Calculated properties

r²SCAN run on GdAuAl3 (space group P4/mmm, #123) finished: calculated density = 7.32 g/cm^3, formation energy with respect to competing phases = 42 meV/atom, crystal binding energy relative to isolated atoms = 4.25 eV atom⁻¹, density of states at the Fermi energy = 0.24 per eV per atom
r²SCAN run on SrN2 (space group I4/mmm) finished: calculated density = 4.15 g/cm^3, formation energy with respect to competing phases = -185 meV/atom, crystal binding energy relative to isolated atoms = 4.44 eV atom⁻¹, density of states at the Fermi energy = 0.04 per eV per atom
r²SCAN+D4 run on Cl2O4 (space group P2_1/m, #11) finished: calculated density = 2.25 g/cm^3, formation energy with respect to competing phases = 241 meV/atom
r²SCAN run on Y8Fe2As9 (space group C2/m, #12) finished: calculated density = 5.65 g/cm^3, formation energy with respect to competing phases = 28 meV/atom, crystal binding energy relative to isolated atoms = 5.10 eV atom⁻¹, density of states at the Fermi energy = 0.15 per eV per atom
r²SCAN run on KBPO4F (space group Cc, #9) finished: calculated density = 2.64 g/cm^3, formation energy with respect to competing phases = -38 meV/atom, crystal binding energy relative to isolated atoms = 5.50 eV atom⁻¹
r²SCAN+U+rVV10 run on CoSO4·H2O (space group C2/c, #15) finished: calculated density = 3.31 g/cm^3, formation energy with respect to competing phases = -32 meV/atom [experiment: density = 3.08 g/cm³]
r²SCAN run on Li4NiPtSb2 (space group I-42d, #122) finished: calculated density = 7.31 g/cm^3, formation energy with respect to competing phases = 29 meV/atom, crystal binding energy relative to isolated atoms = 3.33 eV atom⁻¹, density of states at the Fermi energy = 0.36 per eV per atom
r²SCAN run on Ca2IrAu (space group Fm-3m, #225) finished: calculated density = 9.19 g/cm^3, formation energy with respect to competing phases = 174 meV/atom, crystal binding energy relative to isolated atoms = 4.18 eV atom⁻¹, density of states at the Fermi energy = 0.13 per eV per atom
r²SCAN+U+rVV10 run on MnTiI5 (space group P2/c) finished: calculated density = 4.81 g/cm^3, formation energy with respect to competing phases = 123 meV/atom
r²SCAN run on Sr2ZrCl8 (space group P-1, #2) finished: calculated density = 2.83 g/cm^3, formation energy with respect to competing phases = 29 meV/atom, crystal binding energy relative to isolated atoms = 4.27 eV atom⁻¹
r²SCAN run on CuFeF4 (space group C2/m, #12) finished: calculated density = 4.59 g/cm^3, formation energy with respect to competing phases = 61 meV/atom, crystal binding energy relative to isolated atoms = 4.16 eV atom⁻¹, density of states at the Fermi energy = 0.46 per eV per atom
r²SCAN+U run on BaFeSiO4 (space group Cc, #9) finished: calculated density = 4.46 g/cm^3, formation energy with respect to competing phases = 16 meV/atom
r²SCAN+U run on Sr2NiRuO6 (space group I4/m) finished: calculated density = 5.96 g/cm^3, density of states at the Fermi energy = 0.48 per eV per atom
r²SCAN run on ordered Zr0.5Ti0.5Cu (space group Fm-3m, #225) finished: calculated density = 6.92 g/cm^3, formation energy with respect to competing phases = 57 meV/atom, crystal binding energy relative to isolated atoms = 4.64 eV atom⁻¹, density of states at the Fermi energy = 0.51 per eV per atom
r²SCAN+rVV10 run on Rb3Bi2Br9 (space group P1, #1) finished: calculated density = 4.61 g/cm^3, crystal binding energy relative to isolated atoms = 2.83 eV atom⁻¹ [experiment: Rb3Bi2Br9 (phase not stated): density = 4.51 g/cm³ (single crystal)]
GGA-PBE run on TaOs2 (space group I4/mmm, #139) finished: calculated density = 19.79 g/cm^3, formation energy with respect to competing phases = 80 meV/atom, crystal binding energy relative to isolated atoms = 8.42 eV atom⁻¹, density of states at the Fermi energy = 0.49 per eV per atom